First-principles data

polar dissociation of an isolated SF4 molecule to SF3⁺ and F⁻ by electron impact
functional: B2GP-PLYP-D3(BJ)//ωB97X-D3(BJ)
remark: not checked against measurements
0 K thermochemical limit for the reaction: 8.91 eV

gas-phase dissociative ionization e⁻ + NiCl2(OMe2) → NiCl(OMe2)⁺ + Cl + 2 e⁻
functional: B2GP-PLYP-D3(BJ)//ωB97X-D3(BJ)
remark: not checked against measurements
0 K thermochemical limit for the reaction: 10.93 eV

the gas-phase ion-pair formation e⁻ + SiCl4(NHMe2) → SiCl3(NHMe2)⁺ + Cl⁻ + e⁻
functional: PBE0-D3(BJ)//ωB97X-D3(BJ)
remark: not checked against measurements
0 K thermochemical limit for the reaction: 5.65 eV

electron-impact ion-pair formation from gas-phase Ir(CO)3(NO) producing Ir(CO)2(NO)⁻ and CO⁺
functional: PBE0-D3(BJ)//ωB97X-D3(BJ)
remark: not checked against measurements
0 K thermochemical limit for the reaction: 13.20 eV

gas-phase ion-pair formation e⁻ + GaPhCl2 → GaCl2⁻ + Ph⁺ + e⁻
functional: r²SCAN-D4//ωB97X-D3(BJ)
remark: not checked against measurements
0 K thermochemical limit for the reaction: 8.70 eV

electron-impact ion-pair formation from gas-phase Fe(CO)3(N2) producing Fe(CO)2(N2)⁻ and CO⁺
functional: r²SCAN-D4//ωB97X-D3(BJ)
remark: not checked against measurements; the double hybrid and the other functionals disagree
0 K thermochemical limit for the reaction: 13.76 eV

gas-phase dissociative ionization e⁻ + Ir(MeCp)(cod) → Ir(cod)⁺ + MeCp + 2 e⁻, cod: 1,5-cyclooctadiene
functional: B2GP-PLYP-D3(BJ)//ωB97X-D3(BJ)
remark: not checked against measurements
0 K thermochemical limit for the reaction: 11.02 eV

polar dissociation of an isolated SO(OH)2 molecule to S(OH)2⁺ and O⁻ by electron impact, parent molecule: sulfurous acid
functional: r²SCAN-D4//ωB97X-D3(BJ)
remark: not checked against measurements
0 K thermochemical limit for the reaction: 12.23 eV

gas-phase ion-pair formation e⁻ + TaCl5(SMe2) → TaCl4(SMe2)⁺ + Cl⁻ + e⁻
functional: PBE0-D3(BJ)//ωB97X-D3(BJ)
remark: not checked against measurements
0 K thermochemical limit for the reaction: 6.66 eV

gas-phase dissociative ionization e⁻ + BH(NMe2) → BH⁺ + NMe2 + 2 e⁻
functional: B2GP-PLYP-D3(BJ)//ωB97X-D3(BJ)
remark: not checked against measurements
0 K thermochemical limit for the reaction: 14.27 eV

gas-phase ion-pair formation e⁻ + AlMe2Et → AlMe2⁺ + C2H5⁻ + e⁻
functional: B2GP-PLYP-D3(BJ)//ωB97X-D3(BJ)
remark: not checked against measurements
0 K thermochemical limit for the reaction: 9.64 eV

the gas-phase dissociative electron attachment e⁻ + SnF2(OH)2 → SnF2(OH)⁻ + OH
functional: PBE0-D3(BJ)//ωB97X-D3(BJ)
remark: not checked against measurements
0 K thermochemical limit for the reaction: -0.09 eV

e + BBr3(THF) → BBr2(THF)⁻ + Br (gas-phase dissociative attachment, anion as a weakly bound complex of fragments), thf: tetrahydrofuran
functional: B2GP-PLYP-D3(BJ)//ωB97X-D3(BJ)
remark: not checked against measurements
0 K thermochemical limit for the reaction: 3.23 eV

gas-phase DEA pathway of CHF2CN with CHF2⁻ as the ionic fragment and CN as the neutral fragment, parent molecule: difluoroacetonitrile
functional: B2GP-PLYP-D3(BJ)//ωB97X-D3(BJ)
remark: not checked against measurements
0 K thermochemical limit for the reaction: 4.31 eV

ZrCl3⁺ + NH2 + 2e⁻ channel in electron ionization of gas-phase ZrCl3(NH2)
functional: CCSD(T)//ωB97X-D3(BJ)
remark: not checked against measurements
0 K thermochemical limit for the reaction: 12.16 eV

electron-impact ion-pair dissociation of gas-phase [InI3]2 into InI3⁺ and InI3⁻
functional: r²SCAN-D4//ωB97X-D3(BJ)
remark: not checked against measurements
0 K thermochemical limit for the reaction: 7.46 eV